According to LAK + Boltzmann transport with a constant mean free path, L21 GaVNi2 (r2SCAN-relaxed structure) (remark: not checked against measurements; the lattice has imaginary phonons at 295 K in one or more functionals) has a transverse orbital magnetoresistance Δρ/ρ at Bλ = 100 T nm (averaged over three axes) of 0.48 %, a transverse orbital magnetoresistance Δρ/ρ at Bλ = 1000 T nm (averaged over three axes) of 30 %, a longitudinal Lorentz-force magnetoresistance Δρ/ρ0 (three-axis mean, B × mean free path = 100 T nm) of 0.17 % and a longitudinal Lorentz-force magnetoresistance Δρ/ρ0 (three-axis mean, B × mean free path = 1000 T nm) of 3.3 %. At the PBEsol + Boltzmann transport with a constant mean free path level, hexagonal TiAs in P63/mmc, #194 (r2SCAN-relaxed structure) (remark: not checked against measurements) shows a transverse orbital magnetoresistance Δρ/ρ at Bλ = 100 T nm (averaged over three axes) of 3.0 %, a transverse orbital magnetoresistance Δρ/ρ at Bλ = 1000 T nm (averaged over three axes) of 66 %, a longitudinal Lorentz-force magnetoresistance Δρ/ρ0 (three-axis mean, B × mean free path = 100 T nm) of 1.7 % and a longitudinal Lorentz-force magnetoresistance Δρ/ρ0 (three-axis mean, B × mean free path = 1000 T nm) of 22 %. According to HSE06 + Boltzmann transport with a constant mean free path, L21 InTiNi2 (r2SCAN-relaxed structure) (remark: not checked against measurements; the lattice has imaginary phonons at 295 K in one or more functionals) has a transverse orbital magnetoresistance Δρ/ρ at Bλ = 100 T nm (averaged over three axes) of 1.6 %, a transverse orbital magnetoresistance Δρ/ρ at Bλ = 1000 T nm (averaged over three axes) of 38 %, a longitudinal Lorentz-force magnetoresistance Δρ/ρ0 (three-axis mean, B × mean free path = 100 T nm) of 1.0 % and a longitudinal Lorentz-force magnetoresistance Δρ/ρ0 (three-axis mean, B × mean free path = 1000 T nm) of 15 %. According to HSE06 + Boltzmann transport with a constant mean free path, orthorhombic Pd4La3Si4 in Immm, #71 (r2SCAN-relaxed structure, a < b < c) (remark: not checked against measurements) has a transverse orbital magnetoresistance Δρ/ρ at Bλ = 100 T nm (averaged over three axes) of 2.7 %, a transverse orbital magnetoresistance Δρ/ρ at Bλ = 1000 T nm (averaged over three axes) of 67 %, a longitudinal Lorentz-force magnetoresistance Δρ/ρ0 (three-axis mean, B × mean free path = 100 T nm) of 1.0 % and a longitudinal Lorentz-force magnetoresistance Δρ/ρ0 (three-axis mean, B × mean free path = 1000 T nm) of 17 %. At the LAK + Boltzmann transport with a constant mean free path level, tetragonal Ni2BaGe2 in I4/mmm, #139 (r2SCAN-relaxed structure) (remark: not checked against measurements) shows a transverse orbital magnetoresistance Δρ/ρ at Bλ = 100 T nm (averaged over three axes) of 0.95 %, a transverse orbital magnetoresistance Δρ/ρ at Bλ = 1000 T nm (averaged over three axes) of 25 %, a longitudinal Lorentz-force magnetoresistance Δρ/ρ0 (three-axis mean, B × mean free path = 100 T nm) of 0.37 % and a longitudinal Lorentz-force magnetoresistance Δρ/ρ0 (three-axis mean, B × mean free path = 1000 T nm) of 5.9 %. According to PBEsol + Boltzmann transport with a constant mean free path, Y4PdGa12 in Im-3m (r2SCAN structure) (remark: not checked against measurements) has a transverse orbital magnetoresistance Δρ/ρ at Bλ = 100 T nm (averaged over three axes) of 8.6 %, a transverse orbital magnetoresistance Δρ/ρ at Bλ = 1000 T nm (averaged over three axes) of 210 %, a longitudinal Lorentz-force magnetoresistance Δρ/ρ0 (three-axis mean, B × mean free path = 100 T nm) of 5.7 % and a longitudinal Lorentz-force magnetoresistance Δρ/ρ0 (three-axis mean, B × mean free path = 1000 T nm) of 47 %. At the LAK + Boltzmann transport with a constant mean free path level, tetragonal Ga2Cd2Sr in I4/mmm, #139 (r2SCAN-relaxed structure) (remark: not checked against measurements) shows a transverse orbital magnetoresistance Δρ/ρ at Bλ = 100 T nm (averaged over three axes) of 0.83 %, a transverse orbital magnetoresistance Δρ/ρ at Bλ = 1000 T nm (averaged over three axes) of 28 %, a longitudinal Lorentz-force magnetoresistance Δρ/ρ0 (three-axis mean, B × mean free path = 100 T nm) of 0.28 % and a longitudinal Lorentz-force magnetoresistance Δρ/ρ0 (three-axis mean, B × mean free path = 1000 T nm) of 9.0 %. According to HSE06 + Boltzmann transport with a constant mean free path, hexagonal PbPdY in P-62m, #189 (r2SCAN-relaxed structure) (remark: not checked against measurements) has a transverse orbital magnetoresistance Δρ/ρ at Bλ = 100 T nm (averaged over three axes) of 1.5 %, a transverse orbital magnetoresistance Δρ/ρ at Bλ = 1000 T nm (averaged over three axes) of 44 %, a longitudinal Lorentz-force magnetoresistance Δρ/ρ0 (three-axis mean, B × mean free path = 100 T nm) of 0.56 % and a longitudinal Lorentz-force magnetoresistance Δρ/ρ0 (three-axis mean, B × mean free path = 1000 T nm) of 16 %. According to HSE06 + Boltzmann transport with a constant mean free path, monoclinic Al4Li9 in C2/m, #12 (r2SCAN-optimized geometry with lattice parameters b < c < a) (remark: not checked against measurements) has a transverse orbital magnetoresistance Δρ/ρ at Bλ = 100 T nm (averaged over three axes) of 2.1 %, a transverse orbital magnetoresistance Δρ/ρ at Bλ = 1000 T nm (averaged over three axes) of 46 %, a longitudinal Lorentz-force magnetoresistance Δρ/ρ0 (three-axis mean, B × mean free path = 100 T nm) of 0.75 % and a longitudinal Lorentz-force magnetoresistance Δρ/ρ0 (three-axis mean, B × mean free path = 1000 T nm) of 15 %. According to HSE06 + Boltzmann transport with a constant mean free path, orthorhombic Ga2NiLa in Cmmm, #65 (structure optimized with r2SCAN, axes chosen so that b > c > a) (remark: not checked against measurements) has a transverse orbital magnetoresistance Δρ/ρ at Bλ = 100 T nm (averaged over three axes) of 2.6 %, a transverse orbital magnetoresistance Δρ/ρ at Bλ = 1000 T nm (averaged over three axes) of 58 %, a longitudinal Lorentz-force magnetoresistance Δρ/ρ0 (three-axis mean, B × mean free path = 100 T nm) of 1.4 % and a longitudinal Lorentz-force magnetoresistance Δρ/ρ0 (three-axis mean, B × mean free path = 1000 T nm) of 30 %. According to PBEsol + Boltzmann transport with a constant mean free path, pararammelsbergite (NiAs2) (r2SCAN-relaxed structure, a < b < c) (remark: not checked against measurements) has a transverse orbital magnetoresistance Δρ/ρ at Bλ = 100 T nm (averaged over three axes) of 3.4 %, a transverse orbital magnetoresistance Δρ/ρ at Bλ = 1000 T nm (averaged over three axes) of 100 %, a longitudinal Lorentz-force magnetoresistance Δρ/ρ0 (three-axis mean, B × mean free path = 100 T nm) of 1.1 % and a longitudinal Lorentz-force magnetoresistance Δρ/ρ0 (three-axis mean, B × mean free path = 1000 T nm) of 16 %. According to r2SCAN + SOC + Boltzmann transport with a constant mean free path, YNiGa4 in Cmcm (r2SCAN structure, axes a < c < b) (remark: not checked against measurements) has a transverse orbital magnetoresistance Δρ/ρ at Bλ = 100 T nm (averaged over three axes) of 3.1 %, a transverse orbital magnetoresistance Δρ/ρ at Bλ = 1000 T nm (averaged over three axes) of 58 %, a longitudinal Lorentz-force magnetoresistance Δρ/ρ0 (three-axis mean, B × mean free path = 100 T nm) of 1.2 % and a longitudinal Lorentz-force magnetoresistance Δρ/ρ0 (three-axis mean, B × mean free path = 1000 T nm) of 18 %. At the HSE06 + Boltzmann transport with a constant mean free path level, orthorhombic TiP2 in Pnma, #62 (r²SCAN geometry, b < a < c setting) (remark: not checked against measurements) shows a transverse orbital magnetoresistance Δρ/ρ at Bλ = 100 T nm (averaged over three axes) of 2.6 %, a transverse orbital magnetoresistance Δρ/ρ at Bλ = 1000 T nm (averaged over three axes) of 61 %, a longitudinal Lorentz-force magnetoresistance Δρ/ρ0 (three-axis mean, B × mean free path = 100 T nm) of 1.0 % and a longitudinal Lorentz-force magnetoresistance Δρ/ρ0 (three-axis mean, B × mean free path = 1000 T nm) of 14 %. At the PBEsol + Boltzmann transport with a constant mean free path level, half-Heusler SnCuMg (r2SCAN-relaxed structure) (remark: not checked against measurements) shows a transverse orbital magnetoresistance Δρ/ρ at Bλ = 100 T nm (averaged over three axes) of 0.88 %, a transverse orbital magnetoresistance Δρ/ρ at Bλ = 1000 T nm (averaged over three axes) of 23 %, a longitudinal Lorentz-force magnetoresistance Δρ/ρ0 (three-axis mean, B × mean free path = 100 T nm) of 0.99 % and a longitudinal Lorentz-force magnetoresistance Δρ/ρ0 (three-axis mean, B × mean free path = 1000 T nm) of 19 %. According to PBEsol + Boltzmann transport with a constant mean free path, Ca5Pb3 in P63/mcm (r2SCAN structure) (remark: not checked against measurements) has a transverse orbital magnetoresistance Δρ/ρ at Bλ = 100 T nm (averaged over three axes) of 3.1 %, a transverse orbital magnetoresistance Δρ/ρ at Bλ = 1000 T nm (averaged over three axes) of 65 %, a longitudinal Lorentz-force magnetoresistance Δρ/ρ0 (three-axis mean, B × mean free path = 100 T nm) of 1.3 % and a longitudinal Lorentz-force magnetoresistance Δρ/ρ0 (three-axis mean, B × mean free path = 1000 T nm) of 16 %. At the r2SCAN + Boltzmann transport with a constant mean free path level, orthorhombic NiSc3C4 in Immm, #71 (r2SCAN-relaxed structure, a < b < c) (remark: not checked against measurements) shows a transverse orbital magnetoresistance Δρ/ρ at Bλ = 100 T nm (averaged over three axes) of 1.4 %, a transverse orbital magnetoresistance Δρ/ρ at Bλ = 1000 T nm (averaged over three axes) of 55 %, a longitudinal Lorentz-force magnetoresistance Δρ/ρ0 (three-axis mean, B × mean free path = 100 T nm) of 0.28 % and a longitudinal Lorentz-force magnetoresistance Δρ/ρ0 (three-axis mean, B × mean free path = 1000 T nm) of 6.5 %.